DFT results

r2SCAN+U+rVV10 predicts that KCrVCl6 (P-31c) has a ⟨q_Bader⟩(K) of 0.88 e, a ⟨q_Bader⟩(Cr) of 1.66 e, a ⟨q_Bader⟩(V) of 1.47 e and a ⟨q_Bader⟩(Cl) of -0.67 e.
r2SCAN predicts that Rb2CuF5 (P4/mmm) has an energy above the convex hull of 0.0 meV atom⁻¹, a cohesive energy per atom of 3.67 eV/atom and a calculated density of 3.74 g/cc.
r2SCAN gives Co2AuSn4 (R-3m) a bulk modulus B_0 of 112 GPa.
r2SCAN+U predicts that SrNiOsO6 (P312) has an enthalpy of formation of -1.66 eV/atom.
r2SCAN predicts that BaRh3Cu2 (P6/mmm) has a DOS at the Fermi level of 0.62 per eV per atom.
r2SCAN predicts that Ni15Zn4Ge (P4/mmm) has a principal component of the electric field gradient at the germanium site of -0.15 ×10²¹ V/m², an electric field gradient asymmetry η at the germanium nucleus of 0.00, an absolute value of eQV_zz/h at the germanium nucleus of 0.690 MHz and a highest Ge NQR frequency of 0.115 MHz.
r2SCAN gives Nb5Rh (Cmmm) a real dielectric function ε_1(633 nm) of -13 and an ε_2 at 633 nm of 36.
r2SCAN+U predicts that FrGdW2O8 (C2/c) has a volume of 14.2 Å³/atom.
r2SCAN predicts that ErSF (P4/nmm) has an average volume of erbium atoms by Bader partitioning of 13.1 Å³, an average volume of sulfur atoms by Bader partitioning of 22.9 Å³ and an average volume of fluorine atoms by Bader partitioning of 10.9 Å³.
r2SCAN + SOC predicts that CsMg4BiSb2 (P4/mmm) has a valence-band spin splitting of 0.00 meV, a valence-band linear Rashba/Dresselhaus spin-splitting coefficient of 0.00 eV Å, a conduction-band spin splitting of 0.00 meV and a spin-splitting parameter α of the conduction band of 0.00 eV Å.
r2SCAN+rVV10 predicts that Cs2CaThS4 (P2/m) has an effective electron mass in the b direction of 0.43 m_e, an electron effective mass m_e* at 2° to [101] of 0.52 m_e and an electron effective mass m_e* at 7° to [10−1] of 1.9 m_e.
r2SCAN+rVV10 predicts that GeAs4Te7 (P-3m1) has a K/G of 1.44, a longitudinal speed of sound of 3.38 km/s, a shear sound velocity of 2.03 km/s, an average sound velocity of 2.24 km/s, a θ_D of 221 K and a theoretical minimum κ_L of 0.45 W/(m·K).